Within r2SCAN+rVV10, substitutional W on the Al site (15-fold site) in triclinic Fe3Al2Si3 (P-1, #2) (substitution level 1/8) is found to have a M_tot per cell of 3 Bohr magnetons and a largest on-site spin moment of 1.185 Bohr magnetons. Within GGA-PBEsol, a neutral vacant Sb site (site 2 of 2) in monoclinic In2Al5As5Sb2 (Cm, #8) (cell size N_atoms = 42) (remark: doubtful: the moment doesn't fit the electron count, so bands are partly filled on this k-mesh) is found to have a M_tot per cell of 0.778 Bohr magnetons and a largest on-site spin moment of 0.075 Bohr magnetons. Within r2SCAN+rVV10, substitutional Co on the Cr site in cubic Ba2CrNbO6 (Fm-3m, #225) (substitution level 1/4) (remark: not the ground state; doubtful: the moment doesn't fit the electron count, so bands are partly filled on this k-mesh) is found to have a M_tot per cell of 12.69 Bohr magnetons and a largest on-site spin moment of 3.014 Bohr magnetons. Substitutional Rb on the Cs site in orthorhombic CsCeCdSe3 (Cmcm, #63) (substitution level 1/6) was studied in GGA-PBEsol, where its M_tot per cell equals 6 Bohr magnetons and its largest on-site spin moment equals 0.970 Bohr magnetons. Within GGA-PBEsol, substitutional Pb on the Rh site in orthorhombic ScZnRhO4 (Imma, #74) (substitution level 1/4) (remark: doubtful) is found to have a M_tot per cell of 0.289 Bohr magnetons and a largest on-site spin moment of 0.043 Bohr magnetons. Substitutional P on the Zn site in monoclinic ZnN6 (C2, #5) (with 12.5% phosphorus) was studied in GGA-PBEsol (remark: doubtful: the cell isn't fully relaxed), where its M_tot per cell equals 1 Bohr magnetons and its largest on-site spin moment equals 0.170 Bohr magnetons. Within SOGGA11, substitutional Bi on the Se site in monoclinic CsGaSe2 (C2/c, #15) (substitution level 1/16) is found to have a M_tot per cell of 1 Bohr magnetons and a largest on-site spin moment of 0.338 Bohr magnetons. Within LDA, substitutional As on the O site (site 3 of 3) in monoclinic InMoO4F (C2/m, #12) (substitution level 1/16) is found to have a M_tot per cell of 1 Bohr magnetons and a largest on-site spin moment of 0.644 Bohr magnetons. Within r²SCAN, a neutral vacant Mg site (site 2 of 3) in monoclinic Mg3S2Se (Cc, #9) (cell size N_atoms = 72) is found to have a M_tot per cell of 2 Bohr magnetons and a largest on-site spin moment of 0.508 Bohr magnetons. Within r2SCAN+rVV10, a neutral vacant O site (site 3 of 3) in monoclinic Rb4K2Fe2O5 (Cm, #8) (cell size N_atoms = 26) is found to have a M_tot per cell of 0.000 Bohr magnetons and a largest on-site spin moment of 3.227 Bohr magnetons. Substitutional Sb on the Si site in reidite (ZrSiO4) (I41/a, #88) (substitution level 1/8) was studied in GAM, where its M_tot per cell equals 0.999 Bohr magnetons and its largest on-site spin moment equals 0.265 Bohr magnetons. A neutral Br vacancy in Cs2SrMnBr6 (P-3m1) (30-atom cell) was studied in r²SCAN (remark: doubtful: the run may have ended in a false, metastable or unconverged electronic or spin state), where its M_tot per cell equals 14 Bohr magnetons and its largest on-site spin moment equals 4.452 Bohr magnetons.